The reaction Nb-O + H2O → Nb-OH + H-O of one molecule with one Nb-O bond in Nb2O5 glass (for one representative 1.91 Å Nb–O bond, attacked Nb coordinated by 5 O, leaving O by 2 Nb, Nb–O–Nb angle 151°) was studied in r2SCAN+rVV10 (remark: barely checked against measurements; a learned potential made the glass; other bonds change too; probably about 0.2 eV too low, to judge by coupled cluster on molecules; the search is unsure in glasses with a metal; includes the molecule's move from another atom, where it may react more easily; the attacked bond doesn't fully break), where its barrier height from the molecule's lowest-energy configuration adjacent to the bond equals 1.46 eV.
Within optB88-vdW//r2SCAN+rVV10, the reaction Hf(NEtMe)4 → HfC12H32N4(H)* (in which the surface's O-H bond parts, with what it took from the surface in brackets; Hf(NEtMe)4 = tetrakis(ethylmethylamido)hafnium) at a full inhibitor layer of trimethoxy(propyl)silane (bound by Si(nPr)(OMe)3 + H* → SiC5H13O2* + CH4O; 2.5 per nm²), less one molecule per cell, on a-HfO2 with an OH site density of 6.7 sites/nm² (1.19 nm² surface unit cell) (remark: not checked against measurements; crowded by its periodic images; one patch of a glass that a learned potential made) is found to have an activation energy from the adsorbed state of 0.49 eV.
The reaction N-H* + SiMe3(NMe2) → N-SiMe3* + HNMe2 (first ligand exchange) on α-cristobalite SiO2(101) with 4.9 × 10¹⁴ NH2 groups per cm² (surface cell area 1.63 nm²) was studied in HSE06-D3(BJ)//r2SCAN+rVV10 (remark: r2SCAN+rVV10 missed its lab check on barriers; the surface is metastable, as it has a lower form), where its activation barrier relative to the adsorbed state equals 1.33 eV, its transition state energy with respect to the isolated reactants equals 0.64 eV, its barrier for the back reaction of the adsorbed products equals 1.59 eV and its overall energy barrier including desorption (largest rise from any state to a later one) equals 1.33 eV.
Within RPBE//r2SCAN+rVV10, the reaction N-H* + Hf(NMe2)4 → N-Hf(NMe2)3* + HNMe2 (first ligand exchange) on β-Si3N4(10-10) with 4.5 NH2 and 4.5 NH per nm² (1.32 nm² cell) (remark: r2SCAN+rVV10 missed its lab check on barriers) is found to have an activation barrier relative to the adsorbed state of 0.34 eV, a transition state energy with respect to the isolated reactants of 1.40 eV, a barrier for the back reaction of the adsorbed products of 0.74 eV and an overall energy barrier including desorption (largest rise from any state to a later one) of 1.40 eV.
The reaction RuCp2 → Ru(C5H5)* + C5H5* (RuCp2 = bis(cyclopentadienyl)ruthenium) on clean TiN (100) facet (1.16 nm² surface unit cell) was studied in rev-vdW-DF2//r2SCAN+rVV10 (remark: r2SCAN+rVV10 missed its lab check on barriers; a structure isn't fully relaxed), where its activation energy from the adsorbed state equals 2.20 eV and its TS energy relative to separated reactants equals 1.59 eV.
Within rev-vdW-DF2//r2SCAN+rVV10, the etch step (*Si)(*SiH)2SiF + H2O(g) → (*Si)(*SiH)SiF(OH) + *SiH2 (H2O breaking the Si-Si chain bond) on Si(110), with one H on each top Si atom (1.25 nm² cell) (remark: r2SCAN+rVV10 missed its lab check on barriers) is found to have an activation barrier relative to the adsorbed reactants of 1.80 eV, a barrier height relative to the separated reactants of 1.59 eV and a back-reaction barrier of 1.52 eV.
Within HSE06-D3(BJ)//r2SCAN+rVV10, the reaction H* + H* → H2(g) (recombinative desorption) at the two atoms of one dimer (Si-H and Si-H) on otherwise clean 2×1-reconstructed Si(001) with one C atom at the closest like top site that shares no bond with the site (surface cell area 2.36 nm²) (remark: r2SCAN+rVV10 missed its lab check on barriers) is found to have an activation energy of 2.43 eV and a barrier for the back reaction of the adsorbed products of 0.45 eV.
The reaction PH3(g) → PH2* + H* (dissociative adsorption) at two bonded surface atoms (bare Ge and bare Ge) on otherwise H-saturated Si(110) (surface cell area 1.25 nm²) was studied in HSE06-D3(BJ)//r2SCAN+rVV10 with a ωB97M-V cluster correction (remark: r2SCAN+rVV10 missed its lab check on barriers), where its activation barrier relative to the adsorbed state equals 1.10 eV, its transition state energy with respect to the isolated reactants equals 0.19 eV and its reverse barrier height E_b,rev equals 1.99 eV.
The reaction N-AlCl2* + H → N-AlCl* + HCl (ligand's removal by a hydrogen atom; following N-H* + AlCl3 → N-AlCl2* + HCl; the grafted Al is bonded to one N and two NH2 of the surface) on AlN(10-10), outermost Al atoms each bonded to one NH2, outermost N atoms each bonded to one H (surface cell area 0.93 nm²) was studied in rev-vdW-DF2//r2SCAN+rVV10 (remark: not checked against measurements), where its activation barrier relative to the adsorbed state equals 0.61 eV, its transition state energy with respect to the isolated reactants equals 0.48 eV, its barrier for the back reaction of the adsorbed products equals 0.06 eV and its overall energy barrier including desorption (largest rise from any state to a later one) equals 0.73 eV.
Within r2SCAN on r2SCAN+rVV10 geometries, the reaction Si-C + NH3 → Si-NH2 + H-C of one molecule with one Si-C bond in hydrogenated amorphous SiCN with 21 atomic percent hydrogen (simulated as Si46N32C26H28) (3-bond average, typical sites) (remark: barely checked against measurements; the glass is a bond-switching model; this glass's gap and easiest reactions may be those of defects; probably about 0.2 eV too low, to judge by coupled cluster on molecules; many such bonds gave no path; at some sites a higher saddle may lie on the way; at some sites it includes the molecule's move from another atom, where it may react more easily) is found to have a barrier height from the molecule's lowest-energy configuration adjacent to the bond of 1.77 eV.
The reaction Si-H + HCl → Si-Cl + H2 of one molecule with one Si-H bond in hydrogenated amorphous silicon carbide (a-SiC:H, 42 at.% H, Si40C44H60 cell) (at the bond with the most stable TS found) was studied in r2SCAN on r2SCAN+rVV10 geometries (remark: barely checked against measurements; the glass is a bond-switching model; probably about 0.2 eV too low, to judge by coupled cluster on molecules), where its barrier height from the molecule's lowest-energy configuration adjacent to the bond equals 0.65 eV.
Within rev-vdW-DF2//r2SCAN+rVV10, the ligand transfer F* + Hhfac → hfac* + HF, which hands hfac to a top Ga atom (originally bonded to 3 F and 2 O) on F-terminated β-Ga2O3(010) (11.6 F/nm²) (surface unit cell of 1.37 nm²) (remark: r2SCAN+rVV10 missed its lab check on barriers; a lower path may exist; the surface is metastable, as it has a lower form) is found to have an activation barrier relative to the adsorbed state of 0.74 eV, a TS energy relative to separated reactants of -0.37 eV, an E_TS − E_products(ads) of 0.62 eV and an overall barrier including desorption (largest rise from any state to a later one) of 0.84 eV.